Computed values

According to hybrid DFT (HSE06), the (11-20) surface plane of AgBiS2 (R-3m) (t_film = 8.3 Å) has a calculated smallest direct gap of 2.481 eV.
According to DFT (r2SCAN), the (11-20) surface of Cs2PtC2 (P-3m1) (8.6 Å film) has an ionization potential of 2.1 eV.